compound  symmetry  functional  result  observed
PbGe8Si3  P3m1  r2SCAN  mass per unit volume 5.166 g/cm³; average distance from each atom to its closest neighbor 2.446 Å; a 4.022 Å; unit-cell parameter c 20.02 Å; average of the 4 shortest interatomic distances from the Pb site 2.607 Å  -
Cd3S2Te  R3m  r2SCAN  mass per unit volume 5.146 g/cm³; average distance from each atom to its closest neighbor 2.591 Å; a 4.319 Å; unit-cell parameter c 31.70 Å; average of the 4 shortest interatomic distances from the Cd site 2.650 Å  -
Sn3Ge3Pb4  R3m  r2SCAN  mass per unit volume 6.878 g/cm³; average distance from each atom to its closest neighbor 2.770 Å; a 4.539 Å; unit-cell parameter c 56.95 Å; average of the 4 shortest interatomic distances from the Pb site 2.855 Å  -
Sn4Se3Te  Cmmm  r2SCAN  mass per unit volume 6.128 g/cm³; average distance from each atom to its closest neighbor 3.019 Å; a 8.613 Å; unit-cell edge length b 12.23 Å; unit-cell parameter c 4.320 Å; average of the 6 shortest interatomic distances from the Sn site 3.053 Å  -
Hf2VSe4Te2  P3m1  rVV10  mass per unit volume 6.905 g/cm³; average distance from each atom to its closest neighbor 2.695 Å; a 3.773 Å; unit-cell parameter c 19.10 Å; average of the 6 shortest interatomic distances from the V site 2.675 Å  -
BeAg2PbS4  I-4  r2SCAN  mass per unit volume 5.303 g/cm³; average distance from each atom to its closest neighbor 2.277 Å; a 5.753 Å; unit-cell parameter c 10.60 Å; average of the 4 shortest interatomic distances from the Pb site 2.546 Å  -
TiZrGe2As2  P4mm  PBEsol  mass per unit volume 6.950 g/cm³; average distance from each atom to its closest neighbor 2.647 Å; a 3.588 Å; unit-cell parameter c 8.058 Å; average of the 9 shortest interatomic distances from the Ti site 2.714 Å  -
Zr3TiTa4Si4  I4mm  r2SCAN  mass per unit volume 9.019 g/cm³; average distance from each atom to its closest neighbor 2.723 Å; a 5.383 Å; unit-cell parameter c 14.71 Å; Zr–neighbour distance averaged over the 5 closest atoms 2.785 Å; Ti–neighbour distance averaged over the 5 closest atoms 2.779 Å  -
CdMgZn3STe4  Cm  HSE06  mass per unit volume 5.006 g/cm³; average distance from each atom to its closest neighbor 2.574 Å; a 22.50 Å; unit-cell edge length b 4.350 Å; unit-cell parameter c 6.165 Å; β (conventional cell) 105.7 °  -
KNaLiAlH6  F-43m  r2SCAN  mass per unit volume 1.575 g/cm³; average distance from each atom to its closest neighbor 1.968 Å; a 7.550 Å; K–neighbour distance averaged over the 12 closest atoms 2.672 Å; Na–neighbour distance averaged over the 12 closest atoms 2.672 Å  -
CaHg2Cd2S5  Imm2  HSE06  mass per unit volume 5.134 g/cm³; average distance from each atom to its closest neighbor 2.576 Å; a 4.234 Å; unit-cell edge length b 4.236 Å; unit-cell parameter c 29.80 Å; average of the 4 shortest interatomic distances from the Ca site 2.695 Å  -
TiRuNiAl  F-43m  r2SCAN  mass per unit volume 7.366 g/cm³; average distance from each atom to its closest neighbor 2.580 Å; a 5.959 Å; average of the 8 shortest interatomic distances from the Ru site 2.580 Å  -
WPdNi2  I-4m2  r2SCAN  mass per unit volume 13.34 g/cm³; average distance from each atom to its closest neighbor 2.560 Å; a 3.620 Å; unit-cell parameter c 7.747 Å; average of the 12 shortest interatomic distances from the Pd site 2.621 Å  -
GaBNP  Pmc21  r2SCAN  mass per unit volume 4.408 g/cm³; average distance from each atom to its closest neighbor 1.798 Å; a 3.231 Å; unit-cell edge length b 5.682 Å; unit-cell parameter c 5.151 Å; average of the 2 shortest interatomic distances from the Ga site 1.987 Å  -
Hf2Nb3Mo  Cmmm  r2SCAN  mass per unit volume 10.69 g/cm³; average distance from each atom to its closest neighbor 2.798 Å; a 4.796 Å; unit-cell edge length b 14.38 Å; unit-cell parameter c 3.295 Å; Hf–neighbour distance averaged over the 12 closest atoms 3.082 Å  -
LaCuGa2Al4  P4/mmm  r2SCAN  mass per unit volume 5.048 g/cm³; average distance from each atom to its closest neighbor 2.601 Å; a 4.294 Å; unit-cell parameter c 8.026 Å; average of the 8 shortest interatomic distances from the Cu site 2.529 Å  -
Mg4BiAsN6  Cm  r2SCAN  mass per unit volume 4.877 g/cm³; average distance from each atom to its closest neighbor 1.950 Å; a 5.865 Å; unit-cell edge length b 10.16 Å; unit-cell parameter c 5.315 Å; β (conventional cell) 90.32 °  -
Ru6AlSi  P4/mmm  r2SCAN  mass per unit volume 10.18 g/cm³; average distance from each atom to its closest neighbor 2.648 Å; a 3.791 Å; unit-cell parameter c 7.510 Å; average of the 12 shortest interatomic distances from the Ru site 2.672 Å  -
GeSi3  Fmm2  r2SCAN  mass per unit volume 2.980 g/cm³; average distance from each atom to its closest neighbor 2.362 Å; a 3.878 Å; unit-cell edge length b 9.443 Å; unit-cell parameter c 9.549 Å; average of the 4 shortest interatomic distances from the Ge site 2.405 Å  -
Cu3ZnAl2  P4/mmm  r2SCAN  mass per unit volume 6.744 g/cm³; average distance from each atom to its closest neighbor 2.543 Å; a 3.003 Å; unit-cell parameter c 8.462 Å; average of the 8 shortest interatomic distances from the Cu site 2.549 Å  -
LaGa6AlN8  P-42m  r2SCAN  mass per unit volume 5.869 g/cm³; average distance from each atom to its closest neighbor 1.969 Å; a 4.627 Å; unit-cell parameter c 9.203 Å; average of the 4 shortest interatomic distances from the La site 2.299 Å  -
RbPSSe2  Immm  HSE06  mass per unit volume 3.121 g/cm³; average distance from each atom to its closest neighbor 2.449 Å; a 7.382 Å; unit-cell edge length b 9.165 Å; unit-cell parameter c 9.639 Å; average of the 10 shortest interatomic distances from the Rb site 3.796 Å  -
CaMg5Ge2O2  Imm2  r2SCAN  mass per unit volume 3.543 g/cm³; average distance from each atom to its closest neighbor 2.268 Å; a 6.026 Å; unit-cell edge length b 8.699 Å; unit-cell parameter c 6.059 Å; Ca–neighbour distance averaged over the 2 closest atoms 2.300 Å  -
ZrWSn2Se6S2  C2/m  r2SCAN  mass per unit volume 5.634 g/cm³; average distance from each atom to its closest neighbor 2.563 Å; a 13.01 Å; unit-cell edge length b 7.645 Å; unit-cell parameter c 7.378 Å; β (conventional cell) 122.5 °  -
TiIrAs  P-62m  r2SCAN  mass per unit volume 11.45 g/cm³; average distance from each atom to its closest neighbor 2.508 Å; a 6.429 Å; unit-cell parameter c 3.828 Å; average of the 4 shortest interatomic distances from the Ir site 2.477 Å  -
Lu2NiZn  Amm2  r2SCAN  mass per unit volume 9.905 g/cm³; average distance from each atom to its closest neighbor 2.705 Å; a 4.303 Å; unit-cell edge length b 3.605 Å; unit-cell parameter c 10.24 Å; average of the 7 shortest interatomic distances from the Lu site 2.885 Å  -
LiInGe2O6  R3  r2SCAN  mass per unit volume 6.177 g/cm³; average distance from each atom to its closest neighbor 1.905 Å; a 5.083 Å; unit-cell parameter c 13.08 Å; average of the 3 shortest interatomic distances from the Li site 2.067 Å  -
CrGa  Cmcm  PBEsol  mass per unit volume 7.872 g/cm³; average distance from each atom to its closest neighbor 2.436 Å; a 2.575 Å; unit-cell edge length b 9.729 Å; unit-cell parameter c 4.101 Å; average of the 11 shortest interatomic distances from the Cr site 2.652 Å  -
Rb2KWS4  I-42m  r2SCAN  mass per unit volume 3.508 g/cm³; average distance from each atom to its closest neighbor 2.611 Å; a 8.003 Å; unit-cell parameter c 7.716 Å; K–neighbour distance averaged over the 4 closest atoms 3.136 Å; Rb–neighbour distance averaged over the 4 closest atoms 3.275 Å  -
W2N  P63/mmc  PBEsol  mass per unit volume 17.65 g/cm³; average distance from each atom to its closest neighbor 2.170 Å; a 2.844 Å; unit-cell parameter c 10.25 Å; average of the 3 shortest interatomic distances from the W site 2.170 Å  W2N (cubic, Fm-3m): density 17.7 g/cm³
B2Sc3N5  R3m  r2SCAN  mass per unit volume 3.402 g/cm³; average distance from each atom to its closest neighbor 1.779 Å; a 3.137 Å; unit-cell parameter c 38.92 Å; average of the 4 shortest interatomic distances from the B site 1.790 Å  -
Ag10InSn  C2/m  r2SCAN  mass per unit volume 10.01 g/cm³; average distance from each atom to its closest neighbor 2.899 Å; a 8.494 Å; unit-cell edge length b 8.479 Å; unit-cell parameter c 6.407 Å; β (conventional cell) 109.3 °  -